Calculated properties

According to r2SCAN on HSE06 geometries, C on Al's site next to a vacancy of Al in alpha-Al2O3 (R-3c) (charge +3, spin 5/2, about C1 symmetry, nucleus: O with 4 Al at 1.87 to 1.98 Å, 9.23 Å from the atom with the most spin) (remark: in a test radical the isotropic part was over 25% off the all-electron value) has a ¹⁷O A_iso of -6.46 MHz and an axial component of the ¹⁷O hyperfine tensor, (A∥ − A_iso)/2 of -5.12 MHz.
At the PBEsol on HSE06 geometries level, Mg at the Hf position adjacent to Ta at the Hf position in monoclinic hafnium oxide (charge 0, spin 1/2, about C1 symmetry, nucleus: O with 1 Mg at 2.16 Å and 2 Hf at 2.17 to 2.23 Å, with the most spin) (remark: this charge is never the stable one) shows a ¹⁷O A_iso of -21.5 MHz, an axial component of the ¹⁷O hyperfine tensor, (A∥ − A_iso)/2 of -87.5 MHz, a ¹⁷O quadrupolar coupling constant CQ of -9.65 MHz and a local spin population from Voronoi analysis of 0.605 electrons.